DFT results

trigonal Nb4S3Se5 (P3m1, no. 156) was studied in r²SCAN+D3(BJ) (remark: without LO-TO splitting), where its highest-frequency Γ mode without LO–TO splitting equals 370 cm^-1.

KTlI2 (R3m) (+4.5% uniaxial strain along [11-20]) was studied in SG4 (remark: without LO-TO splitting), where its highest-frequency Γ mode without LO–TO splitting equals 102 cm^-1.

hexagonal RuMoGe (P-6m2, no. 187) was studied in PET-MAD-S 1.6 (machine-learned potential) (remark: without LO-TO splitting), where its highest-frequency Γ mode without LO–TO splitting equals 252 cm^-1.

AlSc2In (Pmmm) was studied in HSE12s (remark: without LO-TO splitting), where its highest-frequency Γ mode without LO–TO splitting equals 266 cm^-1.